DFT results

Task: estimate the PBEsol result for a neutral Ti vacancy in TiCoPdGa (I-4m2) (32-atom cell).
Answer: density of states within about 0.4 eV of the Fermi energy 0.531 states/eV per atom